LAK predicts that rhombohedral Zr2GaC [R-3m] has a density of states within about 0.2 eV of the Fermi level of 0.292 states/eV per atom and a mean Fermi velocity of 6.012 10⁵ m/s.

optB86b-vdW predicts that rhombohedral Ge2Pb7C [R3m] has a density of states within about 0.2 eV of the Fermi level of 0.292 states/eV per atom.

HSE gives Cr3Bi2 [R-3m] a density of states within about 0.2 eV of the Fermi level of 0.535 states/eV per atom.

vdW-DF3-opt2 gives Nb2Si [P63/mmc] a density of states within about 0.2 eV of the Fermi level of 0.861 states/eV per atom.